DFT results

Formula  Space group  System  Functional  Result
monoclinic KLaRbTe₄Y  P2/m, #10  under biaxial strain of +0.8% in the (001) plane  DFT (LDA)  calculated band gap E_g 1.40 eV
orthorhombic Al₂CaTe₄  Cccm, #66  -  DFT (r2SCAN)  ρ_calc 4.451 g/cm3; average nearest-neighbor distance 2.738 Å; a-axis lattice constant 6.756 Å; unit-cell parameter b 11.55 Å; lattice parameter c 11.55 Å; mean distance between the aluminum site and the 4 closest atoms 2.635 Å